KAg2VO4 [I-42m, tetragonal], neutral vanadium vacancy, cell size N_atoms = 32 | DFT (r2SCAN) | average outward movement of the atoms coordinating the defect site 0.316 Å | maximum host-atom displacement 0.318 Å
Ga8Te3Se3S2 [Cm, monoclinic], neutral Ga vacancy (site 5 of 8), cell size N_atoms = 32 | rVV10 | average outward movement of the atoms coordinating the defect site -0.264 Å | maximum host-atom displacement 1.413 Å
Ti9ZnIn2 [P4/mmm, tetragonal], neutral Ti vacancy (site 2 of 4), cell size N_atoms = 24 | DFT (r2SCAN) | average outward movement of the atoms coordinating the defect site -0.011 Å | maximum host-atom displacement 0.083 Å
Zn3AsCl3 [Pm, monoclinic], neutral As on the Cl site (site 3 of 3), cell size N_atoms = 28 | DFT (r2SCAN) | average outward movement of the atoms coordinating the defect site -0.080 Å | maximum host-atom displacement 0.175 Å
SrAg2Te2 [P-3m1], neutral Te vacancy, 45-atom cell | DFT-PBEsol | average outward movement of the atoms coordinating the defect site -0.750 Å | maximum host-atom displacement 1.025 Å
TiTa3Mo4 [P4/mmm, tetragonal], neutral Ta vacancy (site 2 of 3), cell size N_atoms = 32 | DFT (r2SCAN) | average outward movement of the atoms coordinating the defect site -0.115 Å | maximum host-atom displacement 0.116 Å
PtNi3Al4 [I4/mmm, tetragonal], neutral Al on the Pt site, cell size N_atoms = 32 | DFT (r2SCAN) (remark: doubtful: a label or description may not fit the structure that was computed) | average outward movement of the atoms coordinating the defect site 0.010 Å
InGa2P2As [P3m1, trigonal], neutral P vacancy (site 1 of 4), cell size N_atoms = 36 | DFT (r2SCAN) | average outward movement of the atoms coordinating the defect site -0.087 Å | maximum host-atom displacement 0.567 Å
CaFeNiSi2 [I-4m2, tetragonal], neutral Si vacancy, cell size N_atoms = 45 | DFT (r2SCAN) | average outward movement of the atoms coordinating the defect site -0.146 Å | maximum host-atom displacement 0.372 Å
Pb6SnSe4Te3 [Cm, monoclinic], neutral Te vacancy (site 3 of 3), cell size N_atoms = 42 | DFT-PBEsol | average outward movement of the atoms coordinating the defect site -0.156 Å | maximum host-atom displacement 0.292 Å
HgZn6Te7 [P1, triclinic], neutral Zn on the Te site (site 6 of 7), cell size N_atoms = 28 | DFT (r2SCAN) | average outward movement of the atoms coordinating the defect site -0.221 Å | maximum host-atom displacement 1.302 Å
La3Rh2Pt7 [C2/m, monoclinic], neutral Pt vacancy (7-fold site), cell size N_atoms = 36 | DFT (r2SCAN) | average outward movement of the atoms coordinating the defect site -0.075 Å | maximum host-atom displacement 0.246 Å